Calculated properties

amorphous InGaZnO4 of low density (4.75 g/cm³), Ga atom (bonded to 4 O; to 5 O without the defect; 3.23 Å from the defect) at two interstitial H from a split H2 (charge 0; as one H on metal and a hydroxyl; the metals nearest to either H are Zn at 1.6 Å, Ga at 2.5 Å, Zn at 2.5 Å, Ga at 3.2 Å and In at 3.7 Å); r²SCAN (remark: not checked against measurements; a learned potential made the glass; with the core hole its sign may differ); initial-state Ga 1s binding-energy shift (relative to its element's mean in the defect-free film): -0.22 eV; initial-state Ga 1s binding-energy shift (relative to the same atom without the defect): -0.23 eV
gaseous SnF4(NMe3), name: tetrafluoro(trimethylamine)tin; binary-encounter-Bethe (BEB) theory on G0W0 levels//ωB97X-D3(BJ) (remark: not checked against measurements); electron-impact ionization rate coefficient (Maxwellian electrons, kT = 2 eV): 9e-17 m³/s; electron-impact ionization rate coefficient (Maxwellian electrons, kT = 3 eV): 1.3e-15 m³/s; electron-impact ionization rate coefficient (Maxwellian electrons, kT = 5 eV): 1.3e-14 m³/s; electron-impact ionization rate coefficient (Maxwellian electrons, kT = 10 eV): 8.9e-14 m³/s
Zn at the Σ9 symmetric tilt grain boundary with [11̄0] tilt axis and (114) habit plane in fcc Ir, solute at the Ir site with the most free volume, 1 atom per 1.25 nm²; r²SCAN (remark: this method missed its lab check); segregation energy from a substitutional site in bulk Ir (negative if bound): -0.42 eV
Pt(111)-(2×2)-O (θ = 1/4, fcc sites), C atom (in C9H9O3Ru; bonded to 2 H and C, and to Pt of the surface) of the adsorbed product of the step Ru(dmbd)(CO)3 → C9H9O3Ru* + H* (Ru(dmbd)(CO)3 dissociates at a C-H bond of one of the diene's methyls; dmbd = 2,3-dimethylbutadiene), at a coverage of 0.94/nm²; r2SCAN ΔSCF on r2SCAN+rVV10 geometries (remark: not checked against measurements; the program warned about the relaxation's electronic state; the product may have lower forms); core-level C 1s binding-energy shift (relative to C bonded to 2 H, C and Ru in gaseous Ru(dmbd)(CO)3, after adding the adsorbate-free surface's work function): -0.73 eV; initial-state part of the C 1s shift (relative to C bonded to 2 H, C and Ru in gaseous Ru(dmbd)(CO)3, after adding the adsorbate-free surface's work function): 1.45 eV; final-state (screening) part of the C 1s shift (relative to C bonded to 2 H, C and Ru in gaseous Ru(dmbd)(CO)3, after adding the adsorbate-free surface's work function): -2.18 eV
dissociation of adsorbed SiH₃CH₃ into adsorbed CH₃ and SiH₃ on Si-terminated CoSi₂(111) with 5.4 preadsorbed Co atoms per nm², 1.12 nm² surface supercell; rev-vdW-DF2 (remark: this method missed its lab check on clean surfaces' barriers; only an estimate, as no saddle converged); energy of the transition state relative to the gas-phase reactant: -1.18 eV
Ruddlesden-Popper Sr4Ti3O10 with 2 La for Sr and 2 Sc for Ti in 2 formula units, lowest arrangement found, stress-free, space group P1; GGA-PBEsol (remark: not checked against measurements; the Ruddlesden-Popper cell can't hold tilts that may lower it); lowest zone-center optical phonon (34-atom cell, no LO-TO splitting): 46 cm-1; highest zone-center optical phonon (34-atom cell, no LO-TO splitting): 788 cm-1
zinc-blende BP (F-43m), La on B's site, charge +1, 1 unpaired electron, La relaxed off the site, no free-carrier scattering; PBEsol (partly with r2SCAN force constants) + T-matrix and Boltzmann transport (remark: the same calculation in r2SCAN missed its lab check on dopants that give free carriers; leaves out scattering by the defect's spin or reorientation; rough, as its electronic state depends on the k-points; sensitive to a small gap between the defect's levels); threshold defect concentration (lowering the lattice thermal conductivity at 300 K by 10%): 8.9e+17 cm⁻³; threshold defect concentration (lowering the lattice thermal conductivity at 300 K by 50%): 1.4e+19 cm⁻³
amorphous In-Zn mixed oxide with a molar In-to-Zn ratio of 1:5, Zn atom (neighbours O at 1.97, 1.98 and 2.01 Å; H at 1.58 Å; nearest metal Zn at 2.72 Å; 1.58 Å from the defect) at interstitial H (charge -1; as H on metal; nearest metals Zn at 1.6 Å, Zn at 1.8 Å, Zn at 2.2 Å, Zn at 3.3 Å and Zn at 3.3 Å); HSE06 ΔSCF on r2SCAN geometries (remark: not checked against measurements; a learned potential made the glass; usually not the lowest form at this charge; includes a lasting rearrangement of the glass; without the cell's charged background, about 0.2 eV higher per unit of positive charge); core-level Zn 2p binding-energy shift (relative to its element's mean in the defect-free film): 0.05 eV